DFT results

r2SCAN predicts that TmIr (space group Pm-3m) has a bulk modulus K of 157 GPa. r2SCAN gives intermetallic Pr₂Co₁₅Al₂ (space group R3̄m, #166) a bulk modulus K of 145 GPa. r²SCAN+rVV10 gives Ba₃AsP₂ (space group P6̄2m, #189) a bulk modulus K of 40 GPa. r²SCAN+U predicts that double perovskite Sr₂CuIrO₆ has a bulk modulus K of 141 GPa. r²SCAN+U predicts that Mg2MnWO6 (space group R3) has a bulk modulus K of 148 GPa. r2SCAN gives A15 Mo₃Os (space group Pm3̄n, #223) a bulk modulus K of 305 GPa. r²SCAN+rVV10 predicts that BaY₂ZnO₅ (barium yttrium zinc oxide) (space group Pnma, #62) has a bulk modulus K of 142 GPa. r²SCAN+rVV10 gives Cu₂InGaS₄ (copper indium gallium sulfide) (space group I4̄2m, #121) a bulk modulus K of 84 GPa. r2SCAN predicts that intermetallic Fe₅Sn₇ (space group I4mm, #107) has a bulk modulus K of 65 GPa. r²SCAN+rVV10 gives AgCrP2Se6 (space group C2) a bulk modulus K of 31 GPa. r2SCAN predicts that intermetallic VW₃ (space group Fm3̄m, #225) has a bulk modulus K of 292 GPa. r²SCAN+rVV10 predicts that SnSiO₃ (space group R3̄, #148) has a bulk modulus K of 54 GPa.